Computed values

r²SCAN+rVV10 predicts that TaGaSeCl4 in C2 has a hole effective mass m_h* harmonically averaged over directions of 0.521 mₑ. PBEsol gives rhombohedral ScZn2SbS6 in #146 a hole effective mass m_h* harmonically averaged over directions of 0.792 mₑ, a VRH shear modulus G of 25.79 GPa, an isotropic Young's modulus in the Voigt–Reuss–Hill (VRH) scheme of 70.10 GPa, an elastic tensor component C11 of 123.5 GPa, an elastic tensor component C12 of 70.92 GPa and an elastic tensor component C13 of 59.92 GPa. r²SCAN+D3(BJ) gives tetragonal BeZn4STe4 in #82 a hole effective mass m_h* harmonically averaged over directions of 0.292 mₑ. vdW-DF2 predicts that rhombohedral Ge2LaNbO6 in #146 (remark: doubtful: it relaxed to a cell whose proportions differ from the given one's by over 8%) has a hole effective mass m_h* harmonically averaged over directions of 1.861 mₑ. r2SCAN gives orthorhombic AgLiTe in #62 a hole effective mass m_h* harmonically averaged over directions of 0.469 mₑ. TASK gives cubic MgGa2Se4 in #227 (remark: doubtful) a hole effective mass m_h* harmonically averaged over directions of 0.674 mₑ. PBEsol+D3 gives orthorhombic AsPO4 in #63 (remark: doubtful) a hole effective mass m_h* harmonically averaged over directions of 0.682 mₑ. SG4 predicts that tetragonal MgGeN2 in #122 has a hole effective mass m_h* harmonically averaged over directions of 0.528 mₑ, a VRH shear modulus G of 77.59 GPa, an isotropic Young's modulus in the Voigt–Reuss–Hill (VRH) scheme of 200.1 GPa, an elastic tensor component C11 of 248.7 GPa and an elastic tensor component C12 of 102.7 GPa. PBEsol predicts that monoclinic Cd2Sb2O7 in #12 has a hole effective mass m_h* harmonically averaged over directions of 2.027 mₑ, a VRH shear modulus G of 23.31 GPa, an isotropic Young's modulus in the Voigt–Reuss–Hill (VRH) scheme of 63.88 GPa, a ν_H of 0.370 and a polycrystalline longitudinal sound velocity of 4.494 km/s. LDA predicts that tetragonal SrCaSn2N4 in #99 (remark: doubtful) has a hole effective mass m_h* harmonically averaged over directions of 0.785 mₑ. r2SCAN predicts that trigonal Mg3Cd2ZnSe6 in #156 has a hole effective mass m_h* harmonically averaged over directions of 0.482 mₑ. rVV10 predicts that Si2SeS3 in P-3m1 has a hole effective mass m_h* harmonically averaged over directions of 0.568 mₑ, a VRH shear modulus G of 27.54 GPa, an isotropic Young's modulus in the Voigt–Reuss–Hill (VRH) scheme of 68.26 GPa, an elastic tensor component C11 of 171.7 GPa, an elastic tensor component C12 of 41.45 GPa and an elastic tensor component C13 of 10.50 GPa. r2SCAN predicts that tetragonal CuAl3As2Te2 in #115 (remark: doubtful) has a hole effective mass m_h* harmonically averaged over directions of 0.350 mₑ. LAK gives orthorhombic KMg3ZnPAs2 in #25 (remark: doubtful) a hole effective mass m_h* harmonically averaged over directions of 0.666 mₑ. BLYP gives tetragonal Ba4MgTe5 in #139 a hole effective mass m_h* harmonically averaged over directions of 0.523 mₑ. LDA gives hexagonal CsZnP in #194 (remark: doubtful: the gap is so narrow that the bands may be inverted) a hole effective mass m_h* harmonically averaged over directions of 0.180 mₑ.